DFT results

r2SCAN meta-GGA run on BaLa2GeN4 (space group Cmcm) (remark: has imaginary modes) finished: largest imaginary phonon frequency = -51 cm⁻¹, maximum phonon frequency = 759 cm⁻¹, ω_LO,max at Γ = 759 cm⁻¹
r2SCAN meta-GGA run on BaTiF6 (space group R-3m) (remark: has imaginary modes) finished: largest imaginary phonon frequency = -37 cm⁻¹, maximum phonon frequency = 686 cm⁻¹, ω_LO,max at Γ = 686 cm⁻¹
r2SCAN+rVV10 run on Ca2GeTe3 (space group Immm) (remark: has imaginary modes) finished: largest imaginary phonon frequency = -110 cm⁻¹, maximum phonon frequency = 216 cm⁻¹, ω_LO,max at Γ = 215 cm⁻¹
r2SCAN meta-GGA run on antiferrodistortive SrTiO3 (remark: has imaginary modes) finished: largest imaginary phonon frequency = -86 cm⁻¹, maximum phonon frequency = 836 cm⁻¹
r2SCAN meta-GGA run on Ag2Zn2F7 (space group Fd-3m) (remark: has imaginary modes) finished: largest imaginary phonon frequency = -53 cm⁻¹
r2SCAN meta-GGA run on Ba2NdBiO6 (space group C2/m) (remark: has imaginary modes) finished: largest imaginary phonon frequency = -25 cm⁻¹, maximum phonon frequency = 669 cm⁻¹
r2SCAN+U run on BaNiF6 (space group R-3m) (remark: has imaginary modes) finished: largest imaginary phonon frequency = -44 cm⁻¹, maximum phonon frequency = 689 cm⁻¹, ω_LO,max at Γ = 687 cm⁻¹
r2SCAN+rVV10 run on Ba5Bi2OTe (space group P4/mmm) (remark: has imaginary modes) finished: largest imaginary phonon frequency = -34 cm⁻¹, maximum phonon frequency = 366 cm⁻¹, ω_LO,max at Γ = 254 cm⁻¹
r2SCAN meta-GGA run on δ-MoN (space group P63mc) (remark: has imaginary modes) finished: largest imaginary phonon frequency = -106 cm⁻¹, maximum phonon frequency = 646 cm⁻¹
r2SCAN meta-GGA run on BaSr2Hf2O7 (space group I4/mmm) (remark: has imaginary modes) finished: largest imaginary phonon frequency = -99 cm⁻¹, maximum phonon frequency = 829 cm⁻¹, ω_LO,max at Γ = 704 cm⁻¹
r2SCAN meta-GGA run on La2ZnSnO6 (space group R-3) (remark: has imaginary modes) finished: largest imaginary phonon frequency = -30 cm⁻¹, maximum phonon frequency = 668 cm⁻¹
r2SCAN meta-GGA run on HfZr2N4 (space group Cmcm) (remark: has imaginary modes) finished: largest imaginary phonon frequency = -39 cm⁻¹, maximum phonon frequency = 724 cm⁻¹, ω_LO,max at Γ = 722 cm⁻¹
r2SCAN meta-GGA run on Ba3Er2O5Cl2 (space group I4/mmm) (remark: has imaginary modes) finished: largest imaginary phonon frequency = -73 cm⁻¹, maximum phonon frequency = 737 cm⁻¹, ω_LO,max at Γ = 737 cm⁻¹
r2SCAN+U+rVV10 run on MnF5 (space group Pnma) (remark: has imaginary modes) finished: largest imaginary phonon frequency = -53 cm⁻¹, maximum phonon frequency = 775 cm⁻¹, ω_LO,max at Γ = 775 cm⁻¹
r2SCAN meta-GGA run on Nd2AuP2O (space group C2/m) (remark: has imaginary modes) finished: largest imaginary phonon frequency = -15 cm⁻¹
r2SCAN+rVV10 run on Ba2ZrS4 (space group I4/mmm) (remark: has imaginary modes) finished: largest imaginary phonon frequency = -28 cm⁻¹, maximum phonon frequency = 467 cm⁻¹, ω_LO,max at Γ = 439 cm⁻¹
r2SCAN meta-GGA run on AgAlSbS4 (space group Imma) (remark: has imaginary modes) finished: largest imaginary phonon frequency = -182 cm⁻¹, maximum phonon frequency = 382 cm⁻¹
r2SCAN+rVV10 run on ZnSbN (space group Cm) (remark: has imaginary modes) finished: largest imaginary phonon frequency = -50 cm⁻¹, maximum phonon frequency = 2391 cm⁻¹
r2SCAN+rVV10 run on BaCaGeS4 (space group P21/m) (remark: has imaginary modes) finished: largest imaginary phonon frequency = -66 cm⁻¹, maximum phonon frequency = 459 cm⁻¹, ω_LO,max at Γ = 459 cm⁻¹
r2SCAN meta-GGA run on Lu2TiO5 (space group Cmcm) (remark: has imaginary modes) finished: largest imaginary phonon frequency = -106 cm⁻¹, maximum phonon frequency = 813 cm⁻¹, ω_LO,max at Γ = 813 cm⁻¹
r2SCAN meta-GGA run on CaAg2GeS4 (space group I222) (remark: has imaginary modes) finished: largest imaginary phonon frequency = -61 cm⁻¹, maximum phonon frequency = 407 cm⁻¹, ω_LO,max at Γ = 407 cm⁻¹
r2SCAN meta-GGA run on Ag2CdSiO4 (space group I-4) (remark: has imaginary modes) finished: largest imaginary phonon frequency = -91 cm⁻¹
r2SCAN meta-GGA run on Ag4AlF7 (space group C2/m) (remark: has imaginary modes) finished: largest imaginary phonon frequency = -24 cm⁻¹, maximum phonon frequency = 684 cm⁻¹, ω_LO,max at Γ = 684 cm⁻¹
r2SCAN meta-GGA run on Sr2SmCu2TaO8 (space group P4/mmm) (remark: has imaginary modes) finished: largest imaginary phonon frequency = -197 cm⁻¹, maximum phonon frequency = 1002 cm⁻¹, ω_LO,max at Γ = 747 cm⁻¹